First-principles data

formula & space group & system & functional & remark & result \\
\hline
Ti2AlC & P63/mmc & Ge migration by the vacancy mechanism, on Al's site, paired with a vacancy of Al & PBEsol on r2SCAN geometries & not checked against measurements & vacancy–solute binding energy, positive for attraction 0.13 eV \\
V_O near the interface of SiO2 on Si0.75Ge0.25(001), Si0.75Ge0.25 lattice-matched in plane to Si & - & 2.0 Å into the amorphous SiO2 from interface 1, total charge +1, reaction: among the atoms of Si-H-Si, a step that breaks Si-H and forms Si-Si and O-H & r2SCAN + transition-state theory with a kT/h prefactor & one path at one site in one model; a more direct path may be much lower; the products have a lower arrangement; not checked against measurements & log10 of the ZPE-corrected reverse rate constant in s⁻¹ at 125 °C -5.6; log10 of the ZPE-corrected reverse rate constant in s⁻¹ at 400 °C 2.2 \\
oxygen vacancy with incorporated hydrogen near the interface between amorphous SiO2 and the amorphous InGaZnO4 beneath it & - & within non-crystalline InGaZnO4, 3.1 Å from interface no. 2 & HSE06 & one site in one model; the passivant doesn't stay bonded at the defect; its depth differs with its charge & total spin magnetization in charge state +3 0.00 μ_B; distance from the H atom to its nearest bonded neighbor, O, in the +3 charge state 0.997 angstrom; atomic charge of H in the intrinsic atomic orbital basis, charge state +3 0.38 e \\
amorphous oxide of In and Zn in the atomic ratio 1:2 & - & Zn atom (bonded to 4 O at 1.90 to 2.01 Å), defect-free, melt-quenched sample 3 & LAK on r2SCAN geometries & such values missed their lab check; a learned potential made the glass & electric quadrupole interaction constant C_Q(⁶⁷Zn) -17.1 MHz \\
amorphous SiO2 carrying 2.1 O-bound trimethylsilyl groups and 2.1 OH on each square nanometer & - & etch step (*O)3Si(OH) + HF(g) + H2O(g) → (*O)2SiF(OH) + *OH + H2O(g) (HF breaking the Si-O back bond, with H2O as the proton's relay), at the Si atom initially coordinated to four O atoms at 1.60, 1.61, 1.62 and 1.65 Å, breaking the 1.61 Å bond, 1.45 nm² supercell & HSE06-D3(BJ)//r2SCAN+rVV10 & one patch of a glass that a learned potential made; one site of one small amorphous model & calculated pre-reaction bandgap of the thin slab with surface states 6.50 eV; slab HOMO energy vs. vacuum before the reaction step -7.68 eV; E_LUMO − E_vac of the slab before reaction -1.18 eV; calculated band gap E_g of the thin slab after reaction (surface states included, any gas-phase product removed) 6.51 eV; vacuum-aligned highest occupied level of the product slab, free of gaseous products -7.61 eV; E_LUMO of the reacted slab (E_vac = 0, any gas product removed) -1.10 eV \\
the reaction SiH(CH3)3* → SiH(CH3)2* + CH3* on Ru(0001) precovered with 3.1 Me-amd per nm² & - & 1.59 nm² cell, Me-amd: N,N'-dimethylacetamidinate & harmonic transition-state theory on rev-vdW-DF2 & this method missed its lab check on clean surfaces' barriers; the barrier may be too high, as the path starts above the reactants' lowest state; the barrier may be too low, as DFT didn't follow the whole path; may be too fast, as any rise to the separated fragments isn't counted & 200 °C forward rate constant, log10(k/s⁻¹) -12.6; 300 °C forward rate constant, log10(k/s⁻¹) -8.3; 400 °C forward rate constant, log10(k/s⁻¹) -5.2; base-10 logarithm of the reaction probability per incident gas molecule at 300 °C, if not blocked by the layer -21.0 \\
moly disilicide & P6222 & (0001) surface plane, C40 crystal cleaved between atomic layers separated by 2.19 Å, 19.7 Å slab ending in Mo and Si at both top and bottom, after relaxation in the 1×1 cell, Si atom 2.21 Å deeper than the outermost atom & r2SCAN & treated as a metal, though r2SCAN gives it a small gap & outward relaxation relative to the bulk-terminated position 0.01 angstrom; magnitude of the lateral shift from the unrelaxed bulk position 0.03 angstrom; Bader charge -0.04 e; d_min(Si-Mo) 2.436 angstrom \\
amorphous In-Ga-Zn oxide (In:Ga:Zn = 3:1:1) & - & O atom (bonded to 2 Ga and 1 Zn at 1.82 to 1.99 Å), defect-free, quenched sample 6 & LAK on r2SCAN geometries & such values missed their lab check; a learned potential made the glass & C_Q(¹⁷O) 3.78 MHz \\
the aqueous oxidation of the Si-Si bond of SiH-Si at a corner of a ten-atom cage cut from silicon and capped with H, as on a (111) face (a cluster model of silicon) by peracetic acid with HF & - & 3 further explicit waters, etchant at 1 mol/L, its parts already together, multistep oxidation & ωB97M-V/C-PCM//B3LYP-D4 & this method missed its lab check & activation free energy at 25 °C (largest rise from the reactants or any earlier minimum) 134.5 kJ mol⁻¹; log10 of the pseudo-first-order Eyring rate constant per bond in s⁻¹ at 25 °C and 1 mol/L preassociated etchant -10.8 \\
amorphous In-Ga-Zn-O (In:Ga:Zn = 2:1:3) & - & Zn atom (bonded to 4 O; 3.75 Å from the defect) at an O vacancy holding two H (charge +2; as one H on metal and a hydroxyl; the missing O was bonded to 2 In and 2 Zn; nearest metals In at 2.1 Å, In at 2.2 Å, Zn at 2.6 Å, Zn at 3.1 Å and Zn at 3.2 Å) & HSE06 on r2SCAN geometries & such values missed their lab check; a learned potential made the glass & electric quadrupole interaction constant C_Q(⁶⁷Zn) -28.3 MHz \\
amorphous Al2O3 between TaN(001) electrodes & - & O atom (bonded to 3 Al at 1.81 to 1.99 Å and 1 Ta at 2.19 Å; 2.0 Å into the amorphous Al2O3 from the electrode's outer plane) in a stack & PBEsol ΔSCF on r2SCAN geometries & atoms' shifts narrowly missed their lab check; one small model of the interface; the stack has a lower, rebuilt form; the shift's zero is unsure by a few tenths of an eV & O 1s CLS vs. mean BE in a-Al2O3 at 3–5.5 Å from the metal -0.29 eV; initial-state component of the O 1s BE shift (vs. mean BE 3–5.5 Å from the metal in a-Al2O3) 0.12 eV; O 1s final-state shift vs. the mean BE in a-Al2O3 at 3–5.5 Å from the metal -0.41 eV \\
Zn-doped wurtzite BeO with Zn on 8.33% of cation sites & - & stress-free, one Be44Zn4O48 SQS, homogeneous ferroelectric reversal along the path through the layered-hexagonal nonpolar reference & r2SCAN & not checked against measurements & end-point energy difference of the switching path (final minus initial) at fixed dopant arrangement 0.1 meV per formula unit \\
single Pt atom adsorbed at an A-type, square-microfaceted step of Au(111) & - & - & transition-state theory on RPBE with r2SCAN+rVV10's prefactor & the same calculation in r2SCAN+rVV10 missed its lab check on barriers & per-path rate constant for adatom hopping on the terrace at 25 °C 1.4e+09 s⁻¹; per-path rate constant for adatom hopping on the terrace at 100 °C 5.7e+09 s⁻¹; per-path rate constant for adatom hopping on the terrace at 250 °C 2.9e+10 s⁻¹; per-path rate constant for adatom hopping on the terrace at 400 °C 7.1e+10 s⁻¹ \\
amorphous oxide of In and Ga in the atomic ratio 1:2 & - & In atom (bonded to 7 O; 3.72 Å from the defect) at interstitial H (charge +1; as a hydroxyl; nearest metals In at 2.5 Å, In at 2.5 Å, In at 2.7 Å, Ga at 2.7 Å and Ga at 2.7 Å) & r2SCAN & not checked against measurements; a learned potential made the glass; without the cell's charged background, about 0.2 eV higher per unit of positive charge; with the core hole its sign may differ & initial-state In 1s core-level binding energy shift relative to the In average in the defect-free film 0.00 eV; initial-state In 1s core-level binding energy shift relative to the same atom in the defect-free structure 0.02 eV \\
reaction AlH3(N(CH3)3)* → AlH3* + N(CH3)3* on Al/Rh-terminated RhAl(110) precovered with 5.9 Cl per nm² & - & surface cell area 1.01 nm² & harmonic transition-state theory on optB88-vdW//rev-vdW-DF2 & the same calculation in rev-vdW-DF2 missed its lab check on clean surfaces' barriers; the layer rearranges into a higher form than its reference, and a lower one may exist; the barrier may be too high, as the path starts above the reactants' lowest state; only an estimate, as no saddle converged; may be too fast, as any rise to the separated fragments isn't counted & 200 °C forward rate constant, log10(k/s⁻¹) 2.1; 300 °C forward rate constant, log10(k/s⁻¹) 4.2; 400 °C forward rate constant, log10(k/s⁻¹) 5.6 \\
rock salt lead monoselenide & - & argon interstitial (Ar_i) & r2SCAN+rVV10 with HSE06 band edges & a lower state may be missing; this method missed its lab check & only stable charge state q 0.00 e \\
Pca2₁ ZrO2 with 12.5% Ti on the cation sites & - & (111) film, 0% biaxial strain, Zr28Ti4O64 SQS cell, homogeneous polarization switching via the tetragonal phase & r2SCAN+rVV10 & this method missed its lab check; real films switch at far lower fields & forward intrinsic coercive field (maximum-slope estimate from the switching path) 9.3 MV/cm; intrinsic coercive field from max. dE/dP along the path, backward switching 9.8 MV/cm \\
Cu(110) (clean surface) & - & ordered monolayer of the thiol C4H10S (R-SH → RS* + ½ H2, R = butyl), molecular coverage 3.72 nm⁻², 1 per periodic cell & rev-vdW-DF2 & this kind of calculation missed its lab check; without the metal adatoms that real thiolates bind; such tilts were far too large & tail tilt angle θ from the surface normal 55 ° \\
MgCl2(10-14) slab & - & reaction Mg(dmae)* + Cl* + Hdmae(g) → Mg(dmae)2* + HCl(g) (dmae = 2-dimethylaminoethoxide) at a top Mg atom (originally bonded to 5 Cl), 1.56 nm² surface cell & RPBE//r2SCAN+rVV10 & not checked against measurements & energy change on ligand uptake 0.38 eV \\
Mo(110) with one threefold-site O atom per two top-layer Mo atoms (2×1 periodicity) & - & surface Mo atom (bonded to O and 10 Mo, and to O of the adsorbate; 1.1 Å below the adsorbate-free surface's top heavy atom) beside reacted dicobalt hexacarbonyl tert-butylacetylene (rearranged), adsorbate coverage of 0.55 per nm² & r2SCAN ΔSCF on r2SCAN+rVV10 geometries & its lab check passed, but had no case like this; other products may be lower & Mo 3d5/2 BE (vs. E_F, one-point calibration to experiment) 228.25 eV; XPS chemical shift of Mo 3d5/2 from the substrate component 0.36 eV; initial-state component of the Mo 3d5/2 binding energy shift with respect to the substrate line 0.47 eV; Mo 3d5/2 final-state shift vs. the substrate line -0.11 eV \\
the reaction SiCl3F* → SiCl3* + F* on Co/Si-terminated CoSi2(110) & - & - & harmonic transition-state theory on rev-vdW-DF2 & this method missed its lab check on barriers; the path may rise further; only an estimate, as no saddle converged & 200 °C forward rate constant, log10(k/s⁻¹) 4.7; 300 °C forward rate constant, log10(k/s⁻¹) 6.0; 400 °C forward rate constant, log10(k/s⁻¹) 6.9; base-10 logarithm of the per-site reverse rate constant in s⁻¹ at 300 °C and unit coverages 0.6; log10 of the fraction of gas-phase collisions with the surface that lead to reaction at 300 °C -6.9 \\
non-crystalline InGaZnO4 carrying 6.9 OH per nm² of surface & - & Ti atom (in C6H15O3Ti; bonded to 3 O, and to 2 O of the surface) of the adsorbed product of the step O-Ti(OiPr)3* + H2O → O-Ti(OH)(OiPr)2* + iPrOH (earlier: Ti(OiPr)4 binds at O-H and loses OiPr as iPrOH), adsorbate coverage of 0.86 per nm² & PBEsol ΔSCF on r2SCAN+rVV10 geometries & not checked against measurements; one small patch, and a learned potential made the glass; the surface is metastable, as it has a lower form; the product may have lower forms; less sure for a transition metal in a compound & core-level Ti 2p3/2 binding-energy shift (relative to Ti bonded to 4 O in gaseous Ti(OiPr)4) -0.16 eV \\
bulk Al2O3 crystal & R-3c & etch reaction 1/2 Al2O3(s) + 3 HCl(g) + THF(g) → AlCl3(THF)(g) + 1.5 H2O(g) & rev-vdW-DF2//r2SCAN+rVV10 & only r2SCAN+rVV10 has a lab check's verdict & overall energy of reaction per atom etched -0.13 eV \\
SiO2 glass with six Si atoms per OH group (represented by Si36O75H6) & - & reaction Si-OH + H2S → Si-SH + H2O of one molecule with one Si-OH bond, attack on the Si of one SiO4 unit, at a 1.62 Å bond selected for a low-lying product, leaving O attached to 1 H and 1 Si at an angle of 118° & transition-state theory on r2SCAN+rVV10 & not checked against measurements; the glass is a bond-switching model; no tunnelling or back reaction & log₁₀(k_0/s⁻¹) at 900 °C, with the zero-point term absorbed into the prefactor k_0 11.2 \\